First-principles data

## boron carbide (B4C) [Cm], sulfur on the carbon site, substitutional 2a site bonded to 6 B, mean bond length at the site 1.74 Å, atoms exchanged with the pure elemental phases
r2SCAN with HSE06 band edges results
remark: not checked against measurements
formation energy with Fermi level in mid gap: 4.07 eV
most stable charge with Fermi level in mid gap: 0.00 e

## one adsorbed Rh atom at a B-type step (triangular, {111}-like step face) on Rh(111)
transition-state theory on RPBE with PBEsol's prefactor results
remark: the same calculation in r2SCAN+rVV10 missed its lab check on barriers
rate per path of hopping on the terrace (25 °C): 2.5e+09 s⁻¹
rate per path of hopping on the terrace (100 °C): 9.7e+09 s⁻¹
rate per path of hopping on the terrace (250 °C): 4.6e+10 s⁻¹

## SiI3CH2CHCH2* → CH2CHCH2* + SiI3* on Si-terminated RhSi(011) (MnP-type, b < a < c)
harmonic transition-state theory on r2SCAN+rVV10//rev-vdW-DF2 results
remark: the same calculation in rev-vdW-DF2 missed its lab check on barriers; a reactant or product has no intact minimum
log10 of the forward rate constant in s⁻¹ (200 °C): 2.5
log10 of the forward rate constant in s⁻¹ (300 °C): 4.5
log10 of the forward rate constant in s⁻¹ (400 °C): 6.0
log10 of the reaction probability per collision from the gas (300 °C): -1.4

## cyclo[CH2CH2CH2CH2CHCH](ads) → cyclo[CH2CH2CH2CHCHCH](ads) + H(ads) over Si-terminated Mo3Si (110)
rev-vdW-DF2 results
C-H distance in the transition state (breaking bond): 1.65 Å
magnitude of the transition state's imaginary frequency (rigid slab): 723 cm-1
net Bader charge on the adsorbate in the transition state: -0.85 e
zero-point correction to the forward barrier: -0.18 eV

## amorphous In-Ga-Zn oxide (In:Ga:Zn = 2:1:2), Zn atom (bonded to 5 O; to 4 O without the defect; 3.00 Å from the defect) at interstitial H (charge -1; as a hydroxyl; nearest metals Zn at 2.6 Å, In at 2.7 Å, In at 2.7 Å, In at 2.8 Å and Zn at 3.0 Å)
HSE06 on r2SCAN geometries results
remark: such values missed their lab check; a learned potential made the glass; metals trap two of the electrons, and in HSE06 such forms are almost never as stable as charge +1; includes a lasting rearrangement of the glass
quadrupole coupling C_Q of ⁶⁷Zn: 29.3 MHz

## single gas-phase pair of neutral Tc and Rh atoms, zero of energy at infinitely separated atoms, lowest electronic state obtained
scalar-relativistic ωB97M-V results
remark: not checked against measurements
interaction energy (0.3 Å apart): 11338.0 eV
interaction energy (0.35 Å apart): 7792.2 eV
interaction energy (0.4 Å apart): 5389.7 eV
interaction energy (0.45 Å apart): 3806.3 eV
interaction energy (0.5 Å apart): 2780.5 eV
interaction energy (0.6 Å apart): 1584.6 eV

## trimethylsiloxy-functionalized α-cristobalite SiO2(101) (2.4 OSiMe3 and 2.4 OH per nm²) with adsorbed C2H6, not dissociated, surface concentration 0.61E14 cm-2
r2SCAN+rVV10 results
remark: one of several forms of this termination
net Bader charge on the adsorbate: 0.00 e
vacuum level shift on adsorption: 0.02 eV

## bare amorphous InGaZnO4, surface Ga atom (bonded to 3 O, and to C of the adsorbate; 1.9 Å below the adsorbate-free surface's top heavy atom) beside intact adsorbed hexafluorobutadiene, coverage 0.86 per nm²
HSE06 ΔSCF on r2SCAN+rVV10 geometries results
remark: its lab check passed, but had no case like this; one small patch, and a learned potential made the glass; its calibration, in a metal, may not carry over; a bond of the surface opens
core-level Ga 2p3/2 binding energy (from the vacuum level of the adsorbate-free surface, calibrated to one measured line): 1122.98 eV

## conversion of adsorbed MoF6 and adsorbed boron into adsorbed MoF5 and adsorbed BF on Mo(110)
harmonic transition-state theory on RPBE//rev-vdW-DF2 results
remark: further bonds break past the saddle
log10 of the backward rate constant in s⁻¹ (300 °C, per site at unit coverages): -10.5

## surface reaction cyclo[C(CH2CH2)CH(O)CHCHCHCH](ads) → cyclo[C(CHCH2)CH(O)CHCHCHCH](ads) + H(ads) on Ru(10-15)
RPBE//rev-vdW-DF2 results
activation barrier from the adsorbed reactant: 0.57 eV

## the second transition state in the aqueous cleavage of the Si-Si bond of Si(SiH3)(PH2)(OH)-SiH3 (a cluster model of silicon with phosphorus) by F⁻, 3 further explicit waters, etchant at 1 mol/L, associative path; at this point: Si-Si breaks
ωB97M-V/SMD//B3LYP-D4 results
Si-Si Wiberg bond order (bond to the leaving group): 0.10
intrinsic atomic orbital charge on the central Si: 1.21 e
intrinsic atomic orbital charge on the leaving Si: -0.28 e

## beta-silicon nitride, gold on the silicon site, total magnetic moment 0 μB for q = -1 and 1 μB for q = -2, metastable configuration at q = -1
HISS results
remark: this method missed its lab check
transition level above valence band (-1/-2): 2.45 eV
transition level below conduction band (-1/-2): 4.17 eV